Simulation summary

| crystal | space group | case | theory | remark | result | expt. |
|---|---|---|---|---|---|---|
| GaB2N2P | I-4m2 | - | DFT (r2SCAN) | doubtful | electron effective mass 0.47 m_e | - |
| wurtzite BP | - | - | PBE0@PBE | - | calculated band gap 2.29 eV | BP (adamantine, F-43m): band gap = 2.0 eV (300 K) |
| Al2Au | Fm-3m, #225 | in the unit cell of PtAl2 | PET-OMAD-S (machine-learned potential) | - | longitudinal speed of sound in a polycrystal 4.832 km/s; transverse speed of sound in a polycrystal 2.221 km/s; elastic Debye temperature 289.3 K | unstrained Al2Au (Fm-3m): Debye temperature = 192 K (from 197Au recoil-free fraction, Mössbauer recoil-free fraction) |
| Ba2AsCl | R-3m, #166 | in the unit cell of Ba2PCl | DFT (r2SCAN) | - | electron effective mass 0.45 m_e | - |